Simulation summary

* 3R-MoS$_{2}$, 2D form, 1 layer: DFT (LDA) EA 4.56 eV [measured: MoS2 (P63/mmc): electron affinity = 4 eV]